At the r2SCAN+rVV10 level, HfO₂ in space group Pca2₁ (No. 29) ((011) growth plane, +2% biaxial strain) shows a Born effective charge Z* of Hf (average) of 5.20 e and a Born effective charge Z* of O (average) of -2.60 e. According to r2SCAN+rVV10, tetragonal P42/nmc Hf₀.₅Zr₀.₅O₂ (in-plane lattice fixed to the polar phase's (001) plane at +1% biaxial strain, most stable orientation of this phase, one Hf₁₆Zr₁₆O₆₄ special quasirandom structure) has a Born effective charge Z* of Hf (average) of 5.29 e, a Born effective charge Z* of Zr (average) of 5.36 e and a Born effective charge Z* of O (average) of -2.66 e. At the r2SCAN+rVV10 level, oxygen-deficient ferroelectric o-phase Hf₀.₅Zr₀.₅O₂ (Pca2_1), uncompensated, O-site vacancy fraction 1.56% ((111) film, biaxial strain ε = +2%, one quasi-random cation arrangement in a Hf₁₆Zr₁₆O₆₃ cell) shows a Born effective charge Z* of Hf (average) of 5.29 e, a Born effective charge Z* of Zr (average) of 5.21 e and a Born effective charge Z* of O (average) of -2.66 e. At the r2SCAN+rVV10 level, monoclinic (P21/c) HfO2 with uncompensated vacancies on 1.56% of the O sites (clamped to the polar phase's (001) plane at 0% biaxial strain, in its own lowest orientation, Hf32O63 cell) shows a Born effective charge Z* of Hf (average) of 5.10 e and a Born effective charge Z* of O (average) of -2.59 e.